First-principles data

According to HSE06, Ag₂AlGaSSe₃ (No. 1) has a mixing energy relative to Ag₂Al₂SSe₃ and Ag₂Ga₂SSe₃ in the C2 structure of 1.127 meV/atom.